Calculations on a gold dopant on a germanium site in spinel Ni2GeO4 (sublattice concentration 1/4) with LDA+U (remark: doubtful) yield a net spin moment of the cell of 13 μB and a largest spin moment on one atom of 1.695 μB.

With r²SCAN+D3(BJ), we obtain for a neutral zinc-site vacancy in ZnPVO5 in C2/c (32-atom host supercell) a net spin moment of the cell of 6 μB and a largest spin moment on one atom of 1.267 μB.

With PBEsol+D3(BJ), we obtain for a neutral rubidium-site vacancy in Rb2Na3Br5 in C2/m (30-atom host supercell) a net spin moment of the cell of 0.984 μB and a largest spin moment on one atom of 0.119 μB.

With DFT (r2SCAN), we obtain for a beryllium dopant on a copper site in delafossite LaCuO2 (12.5% Be substitution) (remark: doubtful: the moment doesn't fit the electron count, so bands are partly filled on this k-mesh) a net spin moment of the cell of 0.778 μB and a largest spin moment on one atom of 0.016 μB.

Calculations on a germanium dopant on an aluminum site (site 4 of 4) in Ga4Al4As7Sb in Cm (sublattice concentration 1/8) with DFT (LDA) (remark: doubtful) yield a net spin moment of the cell of 0.000 μB and a largest spin moment on one atom of 0.000 μB.

Calculations on a neutral bromine-site vacancy in Fr2PdBr6 in Fm-3m (36-atom host supercell) with SCAN+rVV10 yield a net spin moment of the cell of 0.998 μB and a largest spin moment on one atom of 0.491 μB.

Calculations on a chlorine dopant on a selenium site (next to 3 Cd and 1 Zn) in Cd2ZnSeTe2 in P3m1 (sublattice concentration 1/6) with hybrid DFT (HSE06) (remark: doubtful: a missing or small moment may come from starting with too little spin, or none) yield a net spin moment of the cell of 0.000 μB and a largest spin moment on one atom of 0.000 μB.

Calculations on a magnesium dopant on a titanium site in ramsdellite TiO2 in Pnma (sublattice concentration 1/8) with DFT (r2SCAN) yield a net spin moment of the cell of 2 μB and a largest spin moment on one atom of 0.533 μB.